First-principles data

RPBE on r2SCAN geometries predicts that interstitial Cd (Cd_i) diffusion in nickel monosilicide (space group Pnma, #62) (short axis b, intermediate axis a, long axis c) (remark: not checked against measurements) has a migration barrier Em (∥ [010]) of 1.96 eV, a migration barrier in all three dimensions of 2.32 eV and a solution energy at the highest saddle point, relative to bulk Cd of 5.33 eV.